Calculated properties

PBEsol predicts that Si: silicon with 2 B and 1 F added, and 1 Si removed, in charge state −1, structure 7853f9 has an E − E_initial of -0.46 eV.